Calculated properties

Ia-3 In<sub>2</sub>O<sub>3</sub> containing 1.9×10²¹ Br atoms/cm³ in place of 4.17% of the O atoms, periodic array of neutral dopants, at the undoped r2SCAN lattice, no spin-orbit coupling by r2SCAN meta-GGA (remark: not checked against measurements) -> band velocity at E<sub>F</sub> normalised to the undoped value after correction for band folding by the dopant array 0.99, Bloch character of the unfolded band at the Fermi energy 93 %, Br character of the band at the Fermi surface 2.1 %, Fermi-surface band character from the original atom on the dopant site, before substitution 1.9 %
cubic SrTiO<sub>3</sub> (Pm-3m) with a 12.5% Zr fraction on the Ti sublattice (2.1×10²¹ cm⁻³), periodic array of neutral dopants, at the undoped r2SCAN lattice, no spin-orbit coupling by r2SCAN meta-GGA (remark: not checked against measurements; forms that distort the whole host were lower) -> folding-corrected conduction band slope dE/dk relative to the undoped band's, at the energy one electron per dopant would fill up to 1.02, unfolded CB spectral weight at E<sub>F</sub> assuming 1 e⁻ per dopant 93 %, Zr-projected weight of the conduction band at the E<sub>F</sub> expected for one electron per dopant 4.5 %, replaced-atom character of the undoped conduction band at the energy corresponding to a filling of one electron per dopant 12 %
AlAs (F-43m) with Te on 1.56% of the As sites (3.4×10²⁰ cm⁻³), periodic array of neutral dopants, at the undoped r2SCAN lattice, no spin-orbit coupling by HSE06 on r2SCAN geometries (remark: not checked against measurements) -> band velocity at E<sub>F</sub> normalised to the undoped value after correction for band folding by the dopant array 1.01, Bloch character of the unfolded band at the Fermi energy 97 %, Te character of the band at the Fermi surface 1.8 %, Fermi-surface band character from the original atom on the dopant site, before substitution 0.6 %
β-Ga<sub>2</sub>O<sub>3</sub>:Ti (C2/m, [Ti] = 6.3×10²⁰ cm⁻³, on 1.67% of Ga sites), periodic array of neutral dopants, site beside 6 O, at the undoped r2SCAN lattice, no spin-orbit coupling by TASK on r2SCAN geometries (remark: not checked against measurements) -> folding-corrected conduction band slope dE/dk relative to the undoped band's, at the energy one electron per dopant would fill up to 0.97, unfolded CB spectral weight at E<sub>F</sub> assuming 1 e⁻ per dopant 96 %, Ti-projected weight of the conduction band at the E<sub>F</sub> expected for one electron per dopant 1.7 %, replaced-atom character of the undoped conduction band at the energy corresponding to a filling of one electron per dopant 0.9 %
GaP (F-43m) with B on 3.12% of the Ga sites (7.7×10²⁰ cm⁻³), periodic array of neutral dopants, at the undoped r2SCAN lattice, no spin-orbit coupling by HSE06 on r2SCAN geometries (remark: not checked against measurements) -> folding-corrected conduction band slope dE/dk relative to the undoped band's, at the energy one electron per dopant would fill up to 0.96, unfolded CB spectral weight at E<sub>F</sub> assuming 1 e⁻ per dopant 87 %, B-projected weight of the conduction band at the E<sub>F</sub> expected for one electron per dopant 2.8 %, replaced-atom character of the undoped conduction band at the energy corresponding to a filling of one electron per dopant 1.9 %
P-4m2 InAlP<sub>2</sub> with 3.4×10²⁰ Si atoms/cm³ occupying 3.12% of the Al positions, ordered alloy, periodic array of neutral dopants, at the undoped r2SCAN lattice, no spin-orbit coupling by r2SCAN meta-GGA (remark: not checked against measurements) -> band velocity at E<sub>F</sub> normalised to the undoped value after correction for band folding by the dopant array 0.93, Bloch character of the unfolded band at the Fermi energy 85 %, Si character of the band at the Fermi surface 5.3 %, Fermi-surface band character from the original atom on the dopant site, before substitution 0.6 %
AlSb (F-43m) with Be on 1.56% of the Al sites (2.7×10²⁰ cm⁻³), periodic array of neutral dopants, at the undoped r2SCAN+rVV10 lattice, no spin-orbit coupling by r2SCAN meta-GGA (remark: not checked against measurements) -> band velocity at E<sub>F</sub> normalised to the undoped value after correction for band folding by the dopant array 0.99, Bloch character of the unfolded band at the Fermi energy 98 %, Be character of the band at the Fermi surface 0.5 %, Fermi-surface band character from the original atom on the dopant site, before substitution 0.2 %
P-4m2 GaAlAs<sub>2</sub> with 3.4×10²⁰ Si atoms/cm³ occupying 3.12% of the Al positions, ordered alloy, periodic array of neutral dopants, at the undoped r2SCAN lattice, no spin-orbit coupling by r2SCAN meta-GGA (remark: not checked against measurements) -> band velocity at E<sub>F</sub> normalised to the undoped value after correction for band folding by the dopant array 0.99, Bloch character of the unfolded band at the Fermi energy 94 %, Si character of the band at the Fermi surface 2.3 %, Fermi-surface band character from the original atom on the dopant site, before substitution 0.3 %
F-43m phase of BP with Sn-for-B substitution at 6.25% of the B positions (doping level 2.7×10²¹ cm⁻³), periodic array of neutral dopants, at the undoped r2SCAN lattice, no spin-orbit coupling by LAK on r2SCAN geometries (remark: not checked against measurements) -> band velocity at E<sub>F</sub> normalised to the undoped value after correction for band folding by the dopant array 1, Bloch character of the unfolded band at the Fermi energy 82 %, Sn character of the band at the Fermi surface 9.5 %, Fermi-surface band character from the original atom on the dopant site, before substitution 2.3 %
cubic SrTiO<sub>3</sub> (Pm-3m) with a 12.5% Ge fraction on the Ti sublattice (2.1×10²¹ cm⁻³), periodic array of neutral dopants, at the undoped r2SCAN lattice, no spin-orbit coupling by HSE06 on r2SCAN geometries (remark: not checked against measurements) -> folding-corrected conduction band slope dE/dk relative to the undoped band's, at the energy one electron per dopant would fill up to 0.96, unfolded CB spectral weight at E<sub>F</sub> assuming 1 e⁻ per dopant 88 %, Ge-projected weight of the conduction band at the E<sub>F</sub> expected for one electron per dopant 0.2 %, replaced-atom character of the undoped conduction band at the energy corresponding to a filling of one electron per dopant 12 %
rutile GeO<sub>2</sub>:Cl (P42/mnm) with Cl_O on 2.08% of O sites, 1.5×10²¹ cm⁻³, periodic array of neutral dopants, at the undoped r2SCAN lattice, no spin-orbit coupling by LAK on r2SCAN geometries (remark: not checked against measurements) -> band velocity at E<sub>F</sub> normalised to the undoped value after correction for band folding by the dopant array 0.99, Bloch character of the unfolded band at the Fermi energy 93 %, Cl character of the band at the Fermi surface 2.0 %, Fermi-surface band character from the original atom on the dopant site, before substitution 0.9 %
c-Si (Fd-3m) at a substitutional Se doping level of 3.9×10²⁰ cm⁻³ (atomic fraction 0.781%), periodic array of neutral dopants, at the undoped r2SCAN lattice, no spin-orbit coupling by HSE06 on r2SCAN geometries (remark: not checked against measurements; its carriers are neither clearly free nor bound) -> folding-corrected conduction band slope dE/dk relative to the undoped band's, at the energy one electron per dopant would fill up to 0.95, unfolded CB spectral weight at E<sub>F</sub> assuming 1 e⁻ per dopant 68 %, Se-projected weight of the conduction band at the E<sub>F</sub> expected for one electron per dopant 3.0 %, replaced-atom character of the undoped conduction band at the energy corresponding to a filling of one electron per dopant 0.8 %
P63mc 4H-SiC with 2.78% Mg occupancy of the Si sublattice (1.3×10²¹ cm⁻³), periodic array of neutral dopants, site beside 4 C (quasi-cubic), at the undoped r2SCAN lattice, site symmetry 3m, no spin-orbit coupling by TASK on r2SCAN geometries (remark: not checked against measurements; another form is close in energy, and other methods may prefer it) -> ratio of doped to undoped valence-band velocity, folding-corrected, at the level for one hole per dopant 0.83, spectral weight retained by the unfolded valence band at the level one hole per dopant would reach 64 %, valence-band weight on Mg at the depth one hole per dopant would empty the band to 1.3 %, pre-doping valence-band weight on the substituted host atom at the energy reached by one hole per dopant 0.8 %
β-Ga<sub>2</sub>O<sub>3</sub>:Tl (C2/m, [Tl] = 6.3×10²⁰ cm⁻³, on 1.67% of Ga sites), periodic array of neutral dopants, site beside 6 O, at the undoped r2SCAN lattice, site symmetry m, no spin-orbit coupling by TASK on r2SCAN geometries (remark: not checked against measurements; another form is close in energy, and other methods may prefer it) -> folding-corrected conduction band slope dE/dk relative to the undoped band's, at the energy one electron per dopant would fill up to 0.79, unfolded CB spectral weight at E<sub>F</sub> assuming 1 e⁻ per dopant 57 %, Tl-projected weight of the conduction band at the E<sub>F</sub> expected for one electron per dopant 26 %, replaced-atom character of the undoped conduction band at the energy corresponding to a filling of one electron per dopant 0.9 %
InSb (F-43m) with Si on 6.25% of the In sites (9.0×10²⁰ cm⁻³), periodic array of neutral dopants, at the undoped r2SCAN+rVV10 lattice, no spin-orbit coupling by HSE06 on r2SCAN geometries (remark: not checked against measurements) -> band velocity at E<sub>F</sub> normalised to the undoped value after correction for band folding by the dopant array 0.99, Bloch character of the unfolded band at the Fermi energy 74 %, Si character of the band at the Fermi surface 8.0 %, Fermi-surface band character from the original atom on the dopant site, before substitution 3.2 %
F-43m phase of SiGe with Be-for-Si substitution at 6.25% of the Si positions (doping level 1.5×10²¹ cm⁻³), ordered alloy, periodic array of neutral dopants, at the undoped r2SCAN lattice, no spin-orbit coupling by TASK on r2SCAN geometries (remark: not checked against measurements) -> band velocity at E<sub>F</sub> normalised to the undoped value after correction for band folding by the dopant array 0.99, Bloch character of the unfolded band at the Fermi energy 80 %, Be character of the band at the Fermi surface 3.1 %, Fermi-surface band character from the original atom on the dopant site, before substitution 2.5 %